Calculated properties

CdSnF$_6$ (space group R$\bar{3}$, #148), Cu$_{i}^{×}$ center, 32-atom cell, from the pure elements by PET-OMAD-S (machine-learned potential) -> formation energy 1.71 eV
HgMnO$_3$ (space group Pm$\bar{3}$m, #221), V$_{Mn}^{×}$ center, 40-atom cell, from the pure elements by PBE -> formation energy 6.96 eV
2H-WS$_2$ (space group P6$_3$/mmc, #194), S$_{W}^{×}$ center, 24-atom cell, W-rich by vdW-DF-cx (remark: doubtful: it includes the strain energy of another functional's geometry) -> formation energy 7.16 eV
W2Mo2SSe7 (space group P3m1), neutral W-on-Mo antisite (site 2 of 2), 36-atom cell, from the pure elements by PET-OMat-S+D3(BJ) (machine-learned potential) -> formation energy 0.39 eV
CuAgIn2S4 (space group P-4m2), neutral In vacancy, 32-atom cell, from the pure elements by LDA (remark: doubtful: it includes the strain energy of another functional's geometry) -> formation energy 3.69 eV
Rb$_2$PbCl$_6$ (space group Fm$\bar{3}$m, #225), V$_{Rb}^{×}$ center, 36-atom cell, from the pure elements by PET-OMat-S (machine-learned potential) (remark: doubtful: the cell's symmetry or starting geometry may have kept it from a lower structure) -> formation energy 4.95 eV
WP2 (space group C2/m), neutral W vacancy, 36-atom cell, P-rich by PET-OMat-S (machine-learned potential) -> formation energy 1.32 eV
Ta$_2$Mo$_2$CN$_3$ (space group P3m1, #156), V$_{N}^{×}$ center (site 1 of 3), 32-atom cell, from the pure elements by PET-MAD-S 1.6 (machine-learned potential) -> formation energy 1.67 eV